First-principles data

compound, symmetry, case, method, average nearest-neighbor distance [angstrom], film thickness (nucleus to nucleus) [angstrom], minimum nearest-neighbour distance [angstrom]
In2GaN3, P3m1, "(11-20) surface, 5.1 Å film", PBEsol, 1.980, 3.690, 1.848
wurtzite indium(III) nitride, P6_3mc, "(10-10) facet, film thickness 12.3 Å", r²SCAN, 2.112, 10.23, 2.041